Computed values

When the band of the O-H stretch of hydrogen-bonded OH bonded to Si (the lower in wavenumber of 2 such; one mode per cell) at the reacting site after the step O-H* + SiMe3(NC4H8) → O-SiMe2(NC4H8)* + CH4 on α-cristobalite SiO₂(101) slab bearing 4.9 single silanols (≡Si-OH) per square nanometer of surface (1.6 nm² per periodic cell) is calculated with rev-vdW-DF2 (remark: such values missed their lab check in r2SCAN+rVV10; the product may have lower forms), the harmonic wavenumber is 2181 cm-1.
When a top Zr atom (originally bonded to 6 F; already out on the surface, 6.4 Å from its lattice site) carrying 2 hfac (the surface has 2 F fewer) on fluorinated m-ZrO₂(1̄11) with 18.0 F/nm² (after surface restructuring, in a cell of 1.33 nm²) is calculated with r2SCAN+rVV10 (remark: crowded by its periodic images; the surface has many rebuilt forms, and lower ones may exist; the surface is metastable, as it has a lower form), the Bader charge of the Zr atom is 2.81 e, the total Bader charge of the ligands is -1.22 e, the outward displacement of the Zr atom is -0.17 Å, the length of the Zr atom's shortest bond to the surface is 2.08 Å and the number of the Zr atom's remaining bonds to the surface is 3.
When the wet-etch reaction in which aqueous F⁻ breaks the Si-H bond of a Si(SiH₃)(SnH₃)(OH)-H cluster modeling SiGeSn (plus 3 explicit H2O, etchant conc. 1 M, proceeding associatively) is calculated with LC-ωPBE-D3(BJ)/SMD//B3LYP-D4 (remark: this method missed its lab check; no saddle was found, so a constrained structure stands in for it), the Gibbs energy of the first transition state relative to the separated reactants (Si-F forms, 25 °C) is 42.5 kJ/mol.
When a Re atom occupying a Cd lattice site in zinc-blende cadmium telluride (F4̄3m) (overall spin moment 4 μB when the defect charge is +1, 5 μB when it is 0, metastable arrangement when it is +1) is calculated with r²SCAN, the mass-weighted displacement ΔQ between the charge states (+1/0) is 6.71 amu^½ Å and the largest displacement of an atom between the charge states (+1/0) is 0.18 Å.
We ran G0W0@ωB97X-D3(BJ)//ωB97X-D3(BJ) on gaseous MoOBr (name: bromooxomolybdenum) (remark: not checked against measurements) and found that its binding energy of occupied level 13 (counted from the highest, with levels of like energy grouped) is 28.3 eV.
When a C atom (bonded to 1 H at 1.09 Å and 3 Si at 1.86 to 1.87 Å; bonded to the added H; 0.7 Å into the 4H-SiC from the interface) at a Si vacancy with added 2 H (charge 0; 2.1 Å into the 4H-SiC from the interface) in a stack of SiO₂ on (112̄0) 4H-SiC is calculated with r2SCAN ΔSCF on HSE06 geometries (remark: atoms' shifts narrowly missed their lab check; one small model of the interface), the core-level C 1s binding-energy shift (relative to the mean line inside the 4H-SiC without the defect) is 0.23 eV.
When Si on Hf's site next to a vacancy of O in HfSiO4 (I41/amd) (charge 0) is calculated with r²SCAN, the Bader charge of Hf (one atom 2.8 Å from the defect's centre) is 2.62 e, the Bader charge of O (one atom 2.9 Å from the defect's centre) is -1.59 e, the Bader charge of Si (one atom 3.1 Å from the defect's centre) is 3.18 e, the Bader charge of O (mean over 2 atoms 3.3 Å from the defect's centre) is -1.48 e, the Bader charge of O (one atom 3.7 Å from the defect's centre) is -1.47 e and the Bader charge of O (mean over 2 atoms 3.8 Å from the defect's centre) is -1.46 e.
We ran HSE on Au on Zr's site in monoclinic ZrO2 (P21/c) (net spin 1 μB at charge 0 and 0 μB at charge -1) (remark: one charge is never the lowest (negative U); from an extrapolated curve; such values missed their lab check) and found that its relaxation energy (charge 0, from the geometry of charge -1) is 1.26 eV and its Huang Rhys factor (charge 0, from the geometry of charge -1) is 32.
When Zr_Mo in MoSi₂(101̄1) (hexagonal, Si termination, site depth 1.7 Å) is calculated with rev-vdW-DF2, the height of Zr above the clean surface's top atoms is -1.34 Å, the displacement of Zr from the lattice site is 0.34 Å, the distance from Zr to the nearest Si is 2.64 Å, the distance from Zr to the nearest Mo is 3.18 Å, the Bader charge of Zr is 1.25 e and the largest displacement of a host atom is 0.30 Å.
We ran PBEsol on r2SCAN geometries on the Mg interstitial in hafnium nitride (Fm3̄m) (remark: not checked against measurements) and found that its solution energy (against bulk Mg) is 9.78 eV.
When a Tc atom occupying an Al lattice site in 2H-aluminum nitride (total magnetic moment 2 μB for q = +2 and 1 μB for q = +1) is calculated with r²SCAN (remark: such values missed their lab check), the emission width at 0 K (electron capture at charge +2) is 0.47 eV and the emission width at 0 K (hole capture at charge +1) is 0.47 eV.
When GaSb:Zn (F-43m, [Zn] = 1.1×10²¹ cm⁻³, 6.25% of the Ga sublattice) (ordered doping with neutral centers, lattice parameters constrained to undoped r2SCAN+rVV10 values, excluding spin-orbit coupling) is calculated with HSE06 on r2SCAN geometries (remark: not checked against measurements), the band velocity relative to the undoped band's (corrected for the array's band folding, at the Fermi surface) is 1, the spectral weight kept by the unfolded band (at the Fermi surface) is 94 %, the share of the band on Zn (at the Fermi surface) is 2.3 % and the share of the band on the replaced atom before doping (at the Fermi surface) is 1.5 %.